crystal, space group, case, functional, remark, result
polar o-phase of HfO2 (Pca2₁), -, "coherent (nucleation-free) switching with polar-spacer role reversal, (011) film, -2% biaxial strain", r2SCAN+rVV10, -, mean anion–cation relative displacement 0.594 Å; path-averaged Z* per anion -1.97 e
a-TiO2, -, "reaction Ti-O + H2 → Ti-H + H-O of one molecule with one Ti-O bond, local geometry of one site selected for a low transition state: Ti–O 1.83 Å, Ti–O–Ti 146°, 6 O nearest neighbours at the attacked Ti, 2 Ti at the leaving O", PBE0-D3(BJ) on r2SCAN+rVV10 geometries, a learned potential made the glass; reducing the cations instead may be far more favourable; the attacked bond doesn't fully break; a higher saddle may lie on the way, calculated Γ-point band gap of the cell at the transition state 4.38 eV
"H loss from cyclo[C(CC)CCC(CH2)CHCH]* to the surface, giving cyclo[C(CC)CCC(CH)CHCH]* + H*, on Ru(10-15)", -, -, rev-vdW-DF2, not checked against measurements, energy of reaction with all species adsorbed separately 0.27 eV
Hf2Si, "I4/mcm, No. 140", -, RPBE + Boltzmann transport, the same calculation in r2SCAN missed its lab check, "a-axis phonon-limited resistivity at 373 K 49.0 μΩ-cm; ρ_ph along the c axis at 373 K 18.4 μΩ-cm; average electrical resistivity over crystal directions at 373 K, phonon scattering only 31.6 μΩ-cm"
"hydroxylated α-quartz SiO2(0001) with 9.7 geminal silanols per nm², after adsorption of 4.2 HF per nm²", -, "removal of one surface atom as H2O(g), 1.44 nm² surface cell", r2SCAN+rVV10, "not checked against measurements; a rebuilt layer, which a real surface needn't reach; an upper bound", "removal energy at the easiest site found, with any ligands taken from the surface 0.59 eV"
hydroxyl-covered α-Al2O3(0001) surface bearing 15.3 bridging OH groups nm⁻², -, "reaction O-H* + SiHCl3 → O-SiHCl2* + HCl (first ligand exchange), 1.37 nm² surface cell", transition-state theory on HSE06-D3(BJ)//r2SCAN+rVV10, r2SCAN+rVV10 missed its lab check on barriers, log10 of the rate constant in s⁻¹ from the adsorbed state at 300 °C 7.6; log10 of the rate constant in s⁻¹ from the adsorbed state at 400 °C 8.2
non-crystalline In-Ga oxide of metal composition In:Ga = 1:5, -, "In atom (bonded to 6 O at 2.12 to 2.40 Å), quenched sample no. 2, free of defects", LAK on r2SCAN geometries, "such values missed their lab check, which had only other elements; a learned potential made the glass", ¹¹⁵In NQCC (C_Q) 153 MHz
bare (111) face of copper, -, "tetrakis(dimethylamido)hafnium adsorbed on a full inhibitor layer of 1,2,4-triazole (bound by triazole → C2H2N3* + ½ H2; 5.4 per nm²), less one molecule per cell,, 10 Pa gas pressure, 1.48 nm² cell", transition-state theory on rev-vdW-DF2//r2SCAN+rVV10, "not checked against measurements; a better pose may have been missed; the inhibitors move aside, over an unknown barrier; with estimated vibrations", "log₁₀ of the equilibrium fractional surface coverage of the undissociated molecule at 250 °C, reactions excluded -7.3"
N-incorporated SiO2 on Si(001), -, N atom (bonded to 3 Si at 1.73 to 1.76 Å; 3.7 Å from the defect's centre; 0.3 Å into the amorphous SiO2 from the interface) at a regular Si-Si bond with added 2 F (charge 0; 1.3 Å into the Si from the interface) in a stack, PBEsol ΔSCF on HSE06 geometries, atoms' shifts narrowly missed their lab check; one small model of the interface, Si-VBM-referenced N 1s binding energy E_b with single-line calibration to experiment 397.78 eV
zinc-blende GeSi, F-43m, "Er on Si's site, ordered model, charge +1, Er relaxed off the site", r²SCAN, "rough, as its electronic state depends on the k-points; sensitive to a small gap between the defect's levels", k_stretch(Er–Ge) for the Ge closest to Er among those adjacent to it or to its initial site 7.0 eV/Å²; Er–Ge stretching force constant for the 2nd nearest Ge atom among the neighbors of Er and of its initial site 6.2 eV/Å²; longitudinal spring constant between erbium and its 3rd through 4th nearest germanium atoms among the neighbors of its relaxed and initial positions 5.2 eV/Å²
bare NiAl(110), -, "C atom (bonded to O and Mo, and to Ni and Al of the surface; one of 2 alike) of intact adsorbed Mo(CO)6, coverage 1.08 per nm²", RPBE ΔSCF on r2SCAN+rVV10 geometries, "not checked against measurements; at best metastable, as a reacted form is lower", C 1s core-level shift (work function of the adsorbate-free surface added) with respect to C bound to O and Mo in gaseous molybdenum hexacarbonyl -3.07 eV
one Ir atom on defect-free freestanding single-layer 1H-MoTe2, -, -, HSE06+rVV10 on r2SCAN+rVV10 geometries, not checked against measurements; a trap on the path costs more to leave, trans-sheet penetration energy barrier measured from the as-landed position 0.43 eV